Simulation summary

We ran r2SCAN+D3(BJ)-ATM+SOC on a neutral vacancy on the Sc sublattice in ScHfZr<sub>6</sub> (#38) (32-site supercell, all Δμ = 0 relative to the elemental phases) (remark: doubtful: it includes the strain energy of another functional's geometry) and found that its formation energy E<sub>f</sub> is 2.92 eV.
When neutral antisite Sn on the Ti sublattice in TiTaSn<sub>4</sub> (#140) (24-site supercell, all Δμ = 0 relative to the elemental phases) is calculated with HSE06 hybrid DFT (remark: doubtful: it includes the strain energy of another functional's geometry), the formation energy E<sub>f</sub> is 1.12 eV.
We ran r2SCAN meta-GGA on a neutral vacancy on the Cl sublattice (2-fold site) in potassium magnesium chloride (#127) (40-site supercell, all Δμ = 0 relative to the elemental phases) and found that its formation energy E<sub>f</sub> is 4.84 eV.
We ran PET-OMAD-S (machine-learned potential) on a neutral P vacancy (site 3 of 3) in In5P3AsSb (Cm) (30-atom cell, from the pure elements) and found that its formation energy E<sub>f</sub> is 2.25 eV.
When a neutral Zn vacancy (next to 1 Co, 2 Mg and 9 Zn) in MgCoZn11 (P-1) (26-atom cell, from the pure elements) is calculated with r2SCAN meta-GGA, the formation energy E<sub>f</sub> is 0.47 eV.
When a neutral vacancy on the S sublattice in Nb<sub>5</sub>S<sub>2</sub> (#2) (in the niobium-rich limit, using a cell of 28 atoms) is calculated with PET-MAD-S 1.6 (machine-learned potential), the formation energy E<sub>f</sub> is 1.08 eV.
When a neutral vacancy on the Cu sublattice in Nb<sub>2</sub>Cu<sub>3</sub>Al (#194) (36-site supercell, all Δμ = 0 relative to the elemental phases) is calculated with r2SCAN+D3(BJ)-ATM (remark: doubtful: it includes the strain energy of another functional's geometry), the formation energy E<sub>f</sub> is 1.92 eV.
We ran HSE06 hybrid DFT on a neutral As interstitial in In<sub>4</sub>Ga<sub>3</sub>As<sub>4</sub>Sb<sub>3</sub> (#8) (42-site supercell, all Δμ = 0 relative to the elemental phases) (remark: doubtful: it includes the strain energy of another functional's geometry) and found that its formation energy E<sub>f</sub> is 2.96 eV.
We ran HSE06 hybrid DFT on a neutral vacancy on the Ir sublattice in Y<sub>2</sub>IrGa (#123) (32-site supercell, all Δμ = 0 relative to the elemental phases) (remark: doubtful: it includes the strain energy of another functional's geometry) and found that its formation energy E<sub>f</sub> is 1.22 eV.
When neutral interstitial He in AcZn<sub>2</sub>PN<sub>4</sub> (#121) (32-site supercell, all Δμ = 0 relative to the elemental phases) is calculated with N12 (remark: doubtful: it includes the strain energy of another functional's geometry), the formation energy E<sub>f</sub> is 1.93 eV.
We ran DFT-LDA on a neutral K vacancy in K2AgCuF6 (I4/mmm) (30-atom cell, from the pure elements) (remark: doubtful: it includes the strain energy of another functional's geometry) and found that its formation energy E<sub>f</sub> is 5.73 eV.
We ran DFT (PBEsol) on a neutral vacancy on the Na sublattice (site 1 of 2) in Na<sub>2</sub>CdPbO<sub>4</sub> (#10) (32-site supercell, all Δμ = 0 relative to the elemental phases) and found that its formation energy E<sub>f</sub> is 3.89 eV.